Calculated properties

Task: estimate the LDA result for MgZrCd (space group P4/nmm).
Answer: D(E) averaged from about 0.2 eV below to about 0.2 eV above E$_F$ 0.561 states/eV per atom